First-principles data

DFT-LDA predicts that I substituting for Br in BaH2O7Br2 [C2/c] (1 in 4) has a theoretical largest energy gap near the Fermi level of 4.176 eV and a theoretical ε(lowest unoccupied) − ε(highest occupied) of 4.176 eV.

BEEF-vdW gives Cu3Ba2O5 [No. 71] a density of states within about 0.2 eV of the Fermi energy of 0.303 states/eV per atom.